Computed values

At the r²SCAN level, monoclinic Li2MgY3S6 (No. 12) shows a mean distance d_avg of the 6 nearest atoms from the Mg site of 2.645 Å.

According to HSE06, monoclinic MgBi2O4 (No. 12) has a mean distance d_avg of the 6 nearest atoms from the Mg site of 2.187 Å.

According to GGA-PBEsol, monoclinic Pb2MgSTeSe (No. 8) has a mean distance d_avg of the 6 nearest atoms from the Mg site of 2.846 Å.

At the r²SCAN level, PbMgSeTe (P2/m) shows a mean distance d_avg of the 6 nearest atoms from the Mg site of 2.911 Å.